First-principles data

Task: estimate the RPA@PBEsol result for TiCu2Al (P4/mmm) (P4/mmm order with 67% unlike pairs) (remark: doubtful: it includes the strain energy of another functional's geometry).
Answer: ΔE relative to the Fm3̄m configuration 137.4 meV per atom

Q: What does DFT (r2SCAN) give for Ag₂CoSiTe₄ (I4̄2m, #121)?
A: The density of states N(E) averaged over approximately EF ± 0.2 eV is 0.210 states/eV per atom, the degree of spin polarisation around EF is -88.86 % and the largest on-site spin moment is 2.303 Bohr magnetons.

Q: What does GAM give for Zr₆W (R3̄, #148)?
A: The density of states N(E) averaged over approximately EF ± 0.2 eV is 1.334 states/eV per atom.

Q: What does PBEsol+DMFT give for Mn₂RuGa (P4/mmm, #123) (under an applied pressure of 2 GPa)?
A: The largest local d moment surviving at long times in the paramagnet is 3.195 Bohr magnetons and the largest unscreened (instantaneous) d-shell local moment is 3.438 Bohr magnetons.